First-principles data

* V3TaN in Pm-3m: PBEsol compression modulus 248 GPa
* ZrReSeTe3 in P3m1: r2SCAN+rVV10 (remark: without LO-TO splitting) highest-frequency Γ mode without LO–TO splitting 260 1/cm
* 4H-gold: r2SCAN (remark: without LO-TO splitting) highest-frequency Γ mode without LO–TO splitting 143 1/cm
* La2PdGa in P4/mmm: WC electronic DOS in a window of about ±0.2 eV centered on the Fermi energy 0.672 states/eV per atom, average Fermi velocity 3.682 10⁵ m/s
* SrZnInGa2 in Imm2: PBEsol average volume per atom 21.7 Å³/atom
* SnPbSi2O8 in P2/m: PBEsol (remark: doubtful: two programs disagree under PBEsol) orientation-averaged phonon thermal conductivity at 300 K 11.17 W/m·K, average κL at 300 K (isotopically pure) 11.25 W/m·K
* ScNbCo4 in F-43m, -1% biaxial strain in the (110) plane: r2SCAN theoretical density 8.287 g/cc, avg. NN distance rNN 2.479 angstrom, shortest Nb nearest-neighbour distance 2.748 angstrom, maximum distance from Nb to its first-shell neighbors 2.908 angstrom, strain component in the direction normal to (110) 0.801 %
* PbGe4SiN8 in R3m: r2SCAN average volume per atom 10.5 Å³/atom
* Sr2TlTaO6 in C2/m: r2SCAN electron effective mass 0.36 m₀
* Zr2N2O in I4/mmm, +0.8% biaxial strain in the (001) plane: SevenNet-l3i5 (machine-learned potential) average volume per atom 18.5 Å³/atom
* IrN2 in P21/c, -1.2% uniaxial strain along [010]: rev-vdW-DF2 calculated direct band gap 1.007 eV
* Ga4BiSb3 in I4mm: r2SCAN+D3(BJ) (remark: doubtful: it relaxed to a cell whose proportions differ from the given one's by over 8%) C33 27.41 GPa, C44 5.47 GPa, Poisson's ratio from the Hill-averaged bulk and shear moduli 0.364, polycrystalline P-wave velocity 2.562 km/s, polycrystalline shear wave velocity 1.185 km/s, Debye temperature ΘD from the average sound velocity 133.8 K
* RbScS2O8 in P-3m1: r2SCAN (remark: doubtful) electron effective mass 1.33 m₀
* TiSi3C4 in P-4m2: r2SCAN (remark: doubtful) electron effective mass 0.37 m₀
* TiAs2S6 in R3, +1.5% biaxial strain in the (0001) plane: HSE06+D3 strain component in the direction normal to (0001) -0.046 %
* Sr2PtH4 in I4/mmm, -1% biaxial strain in the (001) plane: optB88-vdW average volume per atom 14.6 Å³/atom
* Ba2OsBiO6 in R-3, at 3 GPa: HSE06 (remark: not the ground state) net magnetic moment μ 0.30 Bohr magnetons per atom
* TaNb2 in Cmcm: r2SCAN electronic DOS in a window of about ±0.2 eV centered on the Fermi energy 1.419 states/eV per atom
* ordered Ge0.5Si4.5C in Pmm2, +1.6% uniaxial strain along [100]: HSEsol calculated band-gap energy 0.00 eV
* TiSTe in P-6m2, at 6 GPa: r2SCAN+D3(BJ) volume change -11.12 %
* GeBiTe3 in R-3, +4.5% uniaxial strain along [1-100]: PET-OMat-S+D3(BJ) (machine-learned potential) total energy per atom referenced to zero strain 6.565 meV atom⁻¹, σ (uniaxial, tension positive) 1.351 GPa
* Cd2HgZnSe3S in Pmm2, +2.4% biaxial strain in the (001) plane, other dimensions held: HSE06 (remark: without LO-TO splitting) highest-frequency Γ mode without LO–TO splitting 251 1/cm
* BiAsSe3 in R3m, at 3 GPa: r2SCAN+D3(BJ) cell length a 3.900 angstrom, c lattice constant 27.55 angstrom, theoretical density 7.151 g/cc, avg. NN distance rNN 2.734 angstrom
* InGaMo2O8 in P-3m1: TM hole effective mass (harmonic mean over directions) 1.787 m₀